DFT results

We ran MACE-MPA-0 (machine-learned potential) on Pb₃Ti₂SnO₉ [Pm] (+0.8% uniaxial strain along [010]) and found that its energy relative to the unstrained structure is 0.330 meV per atom and its tension-positive uniaxial stress is 0.901 GPa.
Measurements on ZnSe (F-43m) find a formation enthalpy of -163 kJ/mol (298 K). We ran PBE on wurtzite ZnSe [P63mc] and found that its formation energy is -0.70 eV per atom.